monoclinic Ge<sub>2</sub>S<sub>3</sub>Sn (No. 12) | MACE-MPA-0 (machine-learned potential) | bulk modulus K 54 GPa
tetragonal ordered Hg<sub>0.5</sub>Zn<sub>0.5</sub>Te (No. 115) | PET-OMat-S (machine-learned potential) | bulk modulus K 37 GPa
cubic LiCo<sub>2</sub>Sn intermetallic (No. 225) | r2SCAN | bulk modulus K 141 GPa
BaAl2SnO6 (P4/mmm) | MACE-MPA-0 (machine-learned potential) | bulk modulus K 164 GPa
trigonal magnesium cadmium manganese oxide MgCdMnO<sub>3</sub> (No. 156) | MACE-MPA-0 (machine-learned potential) | bulk modulus K 84 GPa
Cs2MoTlF6 (Fm-3m) | MACE-MPA-0 (machine-learned potential) | bulk modulus K 26 GPa
cubic perovskite HfO<sub>3</sub>Sr | WC | bulk modulus K 172 GPa
tetragonal RuAl<sub>2</sub> intermetallic (No. 139) | PBEsol | bulk modulus K 179 GPa
tetragonal TiCo<sub>2</sub>Ag intermetallic (No. 123) | MACE-MPA-0 (machine-learned potential) | bulk modulus K 172 GPa
skutterudite CoSb<sub>3</sub> | SevenNet-0 (machine-learned potential) | bulk modulus K 82 GPa; vs experimental value: bulk modulus 82 GPa (skutterudite, 298 K, 95% dense)
tetragonal niobium titanium nitride NbTiN<sub>2</sub> (No. 123) | PBE | bulk modulus K 290 GPa
hexagonal ordered AlSe<sub>0.5</sub>S<sub>0.5</sub> (No. 187) | PET-OMAD-S+D3(BJ) (machine-learned potential) | bulk modulus K 38 GPa
cubic YPdCd intermetallic (No. 216) | PET-MAD-S 1.6 (machine-learned potential) | bulk modulus K 66 GPa
monoclinic Ge<sub>4</sub>Sn<sub>3</sub>Te<sub>7</sub> (No. 12) | PET-MAD-S 1.6 (machine-learned potential) | bulk modulus K 40 GPa
Sr2HfGeO6 (Fm-3m) | MACE-MPA-0 (machine-learned potential) | bulk modulus K 165 GPa
cubic lead tin titanium oxide Pb<sub>2</sub>SnTiO<sub>6</sub> (No. 225), at 3 GPa | PBEsol | bulk modulus K 190 GPa
clausthalite (PbSe) | PET-OMat-S (machine-learned potential) | bulk modulus K 43 GPa; vs experimental value: bulk modulus 50 GPa
monoclinic magnesium cadmium chloride Mg<sub>2</sub>CdCl<sub>6</sub> (No. 12) | PET-OMAD-S+D3(BJ) (machine-learned potential) | bulk modulus K 25 GPa
orthorhombic lithium yttrium indium phosphide LiYInP<sub>2</sub> (No. 47) | PET-OMAD-S (machine-learned potential) | bulk modulus K 65 GPa
trigonal As<sub>3</sub>BGaIn (No. 156) | SevenNet-0 (machine-learned potential) | bulk modulus K 61 GPa
PrVO2S (P4/mmm) | PET-OMat-S (machine-learned potential) | bulk modulus K 127 GPa
tetragonal ordered CdSe<sub>0.8</sub>Te<sub>0.2</sub> (No. 119) | Stillinger-Weber (force field) | bulk modulus K 50 GPa
hexagonal ordered Ta<sub>0.5</sub>Nb<sub>0.5</sub>N (No. 174) | MACE-MPA-0 (machine-learned potential) | bulk modulus K 354 GPa
CuAu-ordered In<sub>0.5</sub>Ga<sub>0.5</sub>P (No. 115) | PBEsol | bulk modulus K 75 GPa
tetragonal Ni<sub>3</sub>Cu<sub>4</sub> intermetallic (No. 139) | EAM (force field) | bulk modulus K 155 GPa
cubic rubidium potassium platinum iodide RbKPtI<sub>6</sub> (No. 216) | PBEsol | bulk modulus K 13 GPa
tetragonal CdSSeSn (No. 123) | MACE-MPA-0 (machine-learned potential) | bulk modulus K 50 GPa
monoclinic As<sub>2</sub>Ga<sub>3</sub>Sb (No. 6) | MACE-MPA-0+D3(BJ) (machine-learned potential) | bulk modulus K 62 GPa
tetragonal Y<sub>2</sub>PtZn intermetallic (No. 123) | SevenNet-l3i5 (machine-learned potential) | bulk modulus K 83 GPa
MgTiSe3 (Cm) | MACE-MPA-0 (machine-learned potential) | bulk modulus K 30 GPa
wurtzite AlN (P63mc) | PET-MAD-S 1.6+D3(BJ) (machine-learned potential) | bulk modulus K 199 GPa; vs experimental value: bulk modulus 207.9 GPa (hexagonal)
zincblende Si<sub>0.5</sub>Ge<sub>0.5</sub> (No. 216) | PET-OMat-S (machine-learned potential) | bulk modulus K 72 GPa